First-principles data

Q: What does r2SCAN + T-matrix and Boltzmann transport give for Sn on P's site in zinc-blende GaP (F-43m) (charge -1, no free-carrier scattering, 1e20 defects/cm³) (remark: this method missed its lab check on dopants that give free carriers; the defect's scattering is probably a little low)?
A: The lattice thermal conductivity (LTC) at T = 200 K is 56.4 W/m·K, the lattice thermal conductivity (LTC) at T = 400 K is 30.4 W/m·K and the lattice thermal conductivity (LTC) at T = 600 K is 21.4 W/m·K.

Task: estimate the r2SCAN + T-matrix and Boltzmann transport result for S on C's site in 4H-SiC (P63mc) (4H polytype, hexagonal (h) C site, charge +2, no free-carrier scattering, 1e20 defects/cm³, averaged over directions) (remark: this method missed its lab check on dopants that give free carriers; the defect's scattering is probably a little low).
Answer: lattice thermal conductivity (LTC) at T = 200 K 550 W/m·K, lattice thermal conductivity (LTC) at T = 400 K 192 W/m·K and lattice thermal conductivity (LTC) at T = 600 K 121 W/m·K

Task: estimate the r2SCAN + T-matrix and Boltzmann transport result for oxygen at a substitutional site in diamond (carbon) (1 × 10²⁰ cm⁻³ defects in the -1 charge state, 1 unpaired electron each, excluding scattering by free carriers) (remark: this method missed its lab check on dopants that give free carriers; leaves out scattering by the defect's spin or reorientation; rough, as its spin state depends on the k-points).
Answer: lattice thermal conductivity (LTC) at T = 200 K 1420 W/m·K, lattice thermal conductivity (LTC) at T = 400 K 536 W/m·K and lattice thermal conductivity (LTC) at T = 600 K 436 W/m·K

Task: estimate the r2SCAN + T-matrix and Boltzmann transport result for As on Al's site in wurtzite AlN (P63mc) (charge +2, no free-carrier scattering, 1e20 defects/cm³, averaged over directions) (remark: this method missed its lab check on dopants that give free carriers; the defect's scattering is probably a little low).
Answer: lattice thermal conductivity (LTC) at T = 200 K 277 W/m·K, lattice thermal conductivity (LTC) at T = 400 K 136 W/m·K and lattice thermal conductivity (LTC) at T = 600 K 93.6 W/m·K